RbBaMnO4 in No. 62 | r2SCAN+U | formation energy from the elements: -2.24 eV/atom
LiOsGe4 in No. 140 | r2SCAN | formation energy from the elements: -0.12 eV/atom
Mg2HgTe3 in P3m1 | r2SCAN | formation energy from the elements: -0.77 eV/atom
HfCrB4 in No. 191 | r2SCAN | formation energy from the elements: -0.68 eV/atom